We ran rev-vdW-DF2 on SiH₃ on Ir(111) in the presence of preadsorbed acac (3.1 ligands/nm²) (1.61 nm² cell, acac: acetylacetonate) (remark: a bond is so stretched that an adsorbate may be little more than its pieces; the layer rearranges into a higher form than its reference, and a lower one may exist; the layer has a lower arrangement that the search missed; the search may have missed a lower arrangement of the layer) and found that its total net Bader charge summed over the adsorbate atoms is 1.01 e, its ΔΦ_ads is 0.04 eV and its top harmonic vibrational frequency of the adsorbed species is 2069 1/cm.
When SO₂ on the Ru(0001) surface covered by one monolayer of H occupying fcc threefold hollows (0.99 intact molecules per nm²) is calculated with r2SCAN+rVV10 (remark: a bond of the surface opens), the q_ads (Bader, net) is -0.54 e and the change in work function on adsorption (ΔΦ) is 0.64 eV.
We ran r2SCAN+rVV10 on Al(OEt)3 adsorbed on α-cristobalite SiO2(101) with 4.9 single silanols per nm² (coverage 0.61 per nm², intact) and found that its q_ads (Bader, net) is 0.10 e and its adsorption-induced vacuum level shift is -0.18 eV.
We ran rev-vdW-DF2 on COOH adsorbed on Mo(321) and found that its total net Bader charge summed over the adsorbate atoms is -0.84 e, its work function change upon adsorption at one adsorbate per 1.11 nm² is 0.15 eV and its top harmonic vibrational frequency of the adsorbed species is 3539 1/cm.
When dicobalt hexacarbonyl tert-butylacetylene adsorbed on bare CoSi2(111), ending in a Si-Co-Si trilayer (0.91 intact molecules per nm²) is calculated with r2SCAN+rVV10, the q_ads (Bader, net) is -0.08 e and the change in work function on adsorption (ΔΦ) is 0.02 eV.
When HF adsorbate on a bare silicon (100) substrate, p(2×2) buckled-dimer surface (0.85 intact molecules per nm²) is calculated with r2SCAN+rVV10 (remark: at best metastable, as a reacted form is lower in r2SCAN+rVV10), the q_ads (Bader, net) is -0.07 e and the adsorption-induced vacuum level shift is -0.05 eV.
When adsorbed cyclo-CCHCHCHCHCH on the (111) surface of platinum is calculated with rev-vdW-DF2, the total net Bader charge summed over the adsorbate atoms is 0.07 e, the work function change upon adsorption at one adsorbate per 1.29 nm² is -1.07 eV and the top harmonic vibrational frequency of the adsorbed species is 3075 1/cm.
When GaN(0001) with NH₂ on three of every four top Ga atoms and NH₃ on the fourth, with adsorbed WF₆ (0.95 intact molecules per nm²) is calculated with r2SCAN+rVV10 (remark: the gap nearly closes, so it's sensitive to the cell and method; the slab has an unscreened polarization field), the q_ads (Bader, net) is -0.05 e and the adsorption-induced vacuum level shift is 0.11 eV.
We ran r2SCAN+rVV10 on Ta(NMe2)5 adsorbed on bare RuAl(110) (1.00 intact molecules per nm²) (remark: at best metastable, as a reacted form is lower in r2SCAN+rVV10) and found that its q_ads (Bader, net) is -0.32 e and its change in work function on adsorption (ΔΦ) is -1.67 eV.
We ran r2SCAN+rVV10 on AlCl₃ over fluorinated β-Ga₂O₃(010) bearing F at 2.9 nm⁻² in terminal and 8.7 nm⁻² in bridging sites (0.73 intact molecules per nm²) (remark: the surface is metastable, as it has a lower form) and found that its q_ads (Bader, net) is 0.26 e and its adsorption-induced vacuum level shift is -0.32 eV.
When MeOH adsorbed on bare Ge(100), with buckled dimers (p(2×2)) (0.78 intact molecules per nm²) is calculated with r2SCAN+rVV10, the q_ads (Bader, net) is 0.04 e and the adsorption-induced vacuum level shift is -0.51 eV.
We ran r2SCAN+rVV10 on C₂H₆ on β-Si₃N₄(0001) (6.0 F/nm², 6.0 NH/nm²) (0.67 intact molecules per nm²) and found that its q_ads (Bader, net) is 0.02 e and its adsorption-induced vacuum level shift is -0.08 eV.
When Rh(acac)2 adsorbed on Rh(211) (acac: acetylacetonate) is calculated with rev-vdW-DF2, the total net Bader charge summed over the adsorbate atoms is -0.67 e, the work function change upon adsorption at one adsorbate per 1.78 nm² is -0.72 eV and the top harmonic vibrational frequency of the adsorbed species is 3056 1/cm.
We ran r2SCAN+rVV10 on NH₃/a-Al₂O₃, clean amorphous surface (0.90 intact molecules per nm²) (remark: one small patch, and a learned potential made the glass) and found that its q_ads (Bader, net) is 0.03 e and its adsorption-induced vacuum level shift is -1.30 eV.
When GaMe adsorbed on bare Cu(111) (coverage 1.14 per nm², intact) is calculated with r2SCAN+rVV10, the q_ads (Bader, net) is 0.35 e and the change in work function on adsorption (ΔΦ) is -0.55 eV.
When Ti(NH)I₃* on N/Ti-terminated TiN(100) is calculated with rev-vdW-DF2, the total net Bader charge summed over the adsorbate atoms is -0.91 e, the work function change upon adsorption at one adsorbate per 1.07 nm² is 1.24 eV and the top harmonic vibrational frequency of the adsorbed species is 3411 1/cm.
When NiCp adsorbed on Al/Ni-terminated NiAl(110) precovered with 12.8 Al per nm² (A = 0.94 nm²) is calculated with rev-vdW-DF2, the total net Bader charge summed over the adsorbate atoms is -1.83 e, the ΔΦ_ads is -0.50 eV and the top harmonic vibrational frequency of the adsorbed species is 3152 1/cm.
We ran rev-vdW-DF2 on AlH₂* on Al/Ir-terminated IrAl(110) (remark: a bond is so stretched that an adsorbate may be little more than its pieces) and found that its total net Bader charge summed over the adsorbate atoms is 1.06 e, its work function change upon adsorption at one adsorbate per 1.02 nm² is -0.17 eV and its top harmonic vibrational frequency of the adsorbed species is 1960 1/cm.
We ran r2SCAN+rVV10 on GeH₄ on the unpassivated (111) face of bixbyite-phase In₂O₃ (0.56 intact molecules per nm²) (remark: at best metastable, as a reacted form is lower in r2SCAN+rVV10) and found that its q_ads (Bader, net) is 0.05 e and its adsorption-induced vacuum level shift is -0.27 eV.
When NMe3 adsorbed on hydroxylated monoclinic HfO2(-111), with 2.3 terminal OH and 2.3 bridging OH per nm² (coverage 0.76 per nm², intact) is calculated with r2SCAN+rVV10, the q_ads (Bader, net) is 0.04 e and the adsorption-induced vacuum level shift is -0.41 eV.
We ran rev-vdW-DF2 on Ni(CH₃CH(CH₃)NCHCHNC(CH₃)CH₃) adsorbate on NiSi(111) with mixed Ni/Si termination and found that its total net Bader charge summed over the adsorbate atoms is -1.92 e, its work function change upon adsorption at one adsorbate per 1.54 nm² is -0.96 eV and its top harmonic vibrational frequency of the adsorbed species is 3098 1/cm.
We ran rev-vdW-DF2 on adsorbed Sc(CH₃C(CH₂)CH₃)Cl₂ on the aluminum/scandium-terminated (111) surface of Al₃Sc and found that its total net Bader charge summed over the adsorbate atoms is -0.05 e, its work function change upon adsorption at one adsorbate per 1.16 nm² is -0.70 eV and its top harmonic vibrational frequency of the adsorbed species is 3079 1/cm.